Computed values

palladium silicide (P-62m, no. 189), Ir impurity, rich limits set by the pure elements or spontaneous vacancies, ignoring other compounds | RPBE on r2SCAN geometries (remark: the same calculation in r2SCAN missed its lab check) | activation energy for Pd-vacancy-mediated diffusion at equilibrium under Pd-rich conditions, referenced to the most stable site: 2.67 eV | equilibrium activation energy Q for diffusion via Pd vacancies in the Si-rich limit, measured from its lowest-energy site: 1.68 eV